Simulation summary

At the PET-OMAD-S+D3(BJ) (machine-learned potential) level, inverse spinel magnesium gallate (Imma, no. 74) shows a V/N of 10 Å3/atom. According to r2SCAN, HfNiGe2 (P4/nmm, no. 129) has a V/N of 16 Å3/atom. At the vdW-DF-C09 level, Mo2S3Se (Pm, no. 6) shows a formation energy from the elements of -1.1 eV atom⁻¹. According to PET-MAD-S 1.6 (machine-learned potential), Sc2In2S (R-3m, no. 166) (uniaxial [11-20] strain of -0.5%) (remark: without LO-TO splitting) has a highest Γ-point phonon frequency of 353 1/cm. At the r2SCAN level, LiSrBi (P63/mmc, no. 194) shows a formation energy from the elements of -1.0 eV atom⁻¹. According to r²SCAN+SOC, SrPdPt3Ag (R3m) has a density of states N(E) averaged over approximately E_F ± 0.4 eV of 0.544 states/eV per atom and a ΔH_mix relative to SrPd4Ag (F-43m) and SrPt4Ag (F-43m) of -3.673 meV atom⁻¹. According to SevenNet-0 (machine-learned potential), Ca5Te3SSe (Cm, no. 8) has a formation energy from the elements of -1.8 eV atom⁻¹. According to PBEsol, nickel metavanadate (C2/m, no. 12) has a lowest Γ-point phonon frequency excluding acoustic modes (imaginary reported as negative) of 82.45 1/cm. At the r2SCAN level, AcRhH6 (R-3m, no. 166) shows a formation energy from the elements of -0.6 eV atom⁻¹. At the PBEsol level, K3OCl (P4/mbm, no. 127) shows a V/N of 26 Å3/atom. According to r2SCAN, TiWCu (P4/nmm, no. 129) has an ab-plane electron-phonon resistivity at 300 K of 11.70 μΩ cm, a c-axis electron-phonon resistivity at 300 K of 23.39 μΩ cm, an e-ph coupling constant of 0.267 and a 300 K electron mean free path of 9.536 nm. According to SevenNet-l3i5 (machine-learned potential), AuAsO2 (P21/m, no. 11) (ε_biax = +0.8% in the (001) plane) (remark: doubtful: it relaxed to a cell whose proportions differ from the given one's by over 8%) has a strain energy of 0.392 meV atom⁻¹ and a ⟨σ_∥⟩ (tension positive) of 0.480 GPa. At the r2SCAN level, Sr3V2O8 (R-3m) (-3.6% biaxial strain in the (0001) plane) (remark: without LO-TO splitting) shows a highest Γ-point phonon frequency of 920 1/cm. At the BEEF-vdW level, Ag2Zn2AlGaSe6 (P1, no. 1) (remark: doubtful: the gap is so narrow that the bands may be inverted) shows an electron band mass of 0.08 m0. At the HSE06 level, Cd3Zn4Se7 (R3m) (+2% biaxial strain in the (0001) plane, other dimensions held) shows a calculated band gap E_g of 1.7 eV. According to HSE06, Hf2SnBiSb2 (Cm) has a density of states N(E) averaged over approximately E_F ± 0.4 eV of 0.299 states/eV per atom and a ΔH_mix relative to Hf2SnSb3 (P-4m2) and Hf2SnBi3 (P-4m2) of 14.88 meV atom⁻¹.